Computed values

Compound & Space group & Case & Theory & Remark & Result \\
\hline
scandium nickel germanide ScNiGe & #186 & fixed ScNiSn cell & PBEsol+DMFT & - & largest screened d-shell local moment in the paramagnetic phase 0.148 Bohr magnetons; maximum equal-time d-shell moment 1.024 Bohr magnetons; quasiparticle mass renormalisation 1.302 \\
MnRuAl intermetallic & #129 & - & PBEsol+DMFT & - & largest screened d-shell local moment in the paramagnetic phase 0.484 Bohr magnetons; maximum equal-time d-shell moment 2.039 Bohr magnetons; quasiparticle mass renormalisation 1.402 \\
ordered V2BSn0.5Ge0.5 & #187 & - & PBEsol+DMFT & - & largest screened d-shell local moment in the paramagnetic phase 0.178 Bohr magnetons; maximum equal-time d-shell moment 1.835 Bohr magnetons; quasiparticle mass renormalisation 1.226 \\
La2PdZnAs2O2 & #115 & +0.8% biaxial strain parallel to (110) & PBEsol+DMFT & - & largest screened d-shell local moment in the paramagnetic phase 0.058 Bohr magnetons; maximum equal-time d-shell moment 0.768 Bohr magnetons; quasiparticle mass renormalisation 1.024 \\
Cr3Si-type Nb3Pt & - & - & PBEsol+DMFT & - & largest screened d-shell local moment in the paramagnetic phase 0.150 Bohr magnetons; maximum equal-time d-shell moment 1.738 Bohr magnetons; quasiparticle mass renormalisation 1.126 \\
TiRh3 intermetallic & #194 & - & PBEsol+DMFT & - & largest screened d-shell local moment in the paramagnetic phase 0.090 Bohr magnetons; maximum equal-time d-shell moment 1.554 Bohr magnetons; quasiparticle mass renormalisation 1.151 \\
V6Sn2O & P-3m1 & - & PBEsol+DMFT & - & largest screened d-shell local moment in the paramagnetic phase 0.236 Bohr magnetons; maximum equal-time d-shell moment 1.887 Bohr magnetons; quasiparticle mass renormalisation 1.403 \\
MoAl2 intermetallic & #10 & - & PBEsol+DMFT & - & largest screened d-shell local moment in the paramagnetic phase 0.201 Bohr magnetons; maximum equal-time d-shell moment 1.758 Bohr magnetons; quasiparticle mass renormalisation 1.143 \\
NbWSnP & Imm2 & - & PBEsol+DMFT & - & largest screened d-shell local moment in the paramagnetic phase 0.063 Bohr magnetons; maximum equal-time d-shell moment 1.739 Bohr magnetons; quasiparticle mass renormalisation 1.056 \\
Ti2VAu & P42/mmc & - & PBEsol+DMFT & - & largest screened d-shell local moment in the paramagnetic phase 0.542 Bohr magnetons; maximum equal-time d-shell moment 2.060 Bohr magnetons; quasiparticle mass renormalisation 1.428 \\
zirconium vanadium nitride Zr3VN4 & #25 & - & PBEsol+DMFT & - & largest screened d-shell local moment in the paramagnetic phase 0.490 Bohr magnetons; maximum equal-time d-shell moment 1.786 Bohr magnetons; quasiparticle mass renormalisation 1.317 \\
Mn2Sn intermetallic & #129 & - & PBEsol+DMFT & doubtful: the result may owe much to the strain of another method's geometry & largest screened d-shell local moment in the paramagnetic phase 2.036 Bohr magnetons; maximum equal-time d-shell moment 2.732 Bohr magnetons \\